DFT results

Compound	Space group	System	Method	Result
Cd$_2$Hg$_2$SSe$_3$	R3m, #160	Te$_{Se}$ (next to 3 Cd and 1 Hg), 1-in-12 replacement	r2SCAN meta-GGA	substitution energy E$_{sub}$ 0.45 eV
AsSe$_2$	C2/m, #12	-	HSE06+D3(BJ)	calculated largest gap near E$_F$ 1.085 eV; calculated HOMO-LUMO gap 1.085 eV
potassium hexafluoroiridate(V)	R$\bar{3}$m, #166	-	r2SCAN meta-GGA	cell volume per atom 15.0 Å³/atom
Nb$_4$ZnSi	P4/mcc, #124	(101) face, d$_{slab}$ = 5.9 Å	HSE06 hybrid DFT	vacuum work function 3.98 eV
YNi$_2$Sb$_2$	-	slab cut parallel to the (100) plane, ~9 Å thick, indexed on the ordered crystal's axes	HSEsol	calculated VBM–CBM gap 0.00 eV
In$_3$Al$_2$N$_3$P$_2$	Cm, #8	-	r2SCAN meta-GGA	lattice parameter along the a axis 18.57 Å; unit cell dimension b 3.610 Å; cell length c 5.137 Å
Co$_3$CuAl$_2$	P3m1, #156	(11$\bar{2}$0) face, d$_{slab}$ = 6.5 Å	DFT (PBEsol)	density of electronic states g(E) within roughly 0.2 eV on either side of the Fermi level 0.926 states/eV per atom; spin polarisation near the Fermi level -42.44 %; maximum local spin moment 1.513 μB
La2IrPd	Fm-3m	Mn substituting for Ir, 1 in 8	MACE-MPA-0 (machine-learned potential)	substitution energy E$_{sub}$ 2.07 eV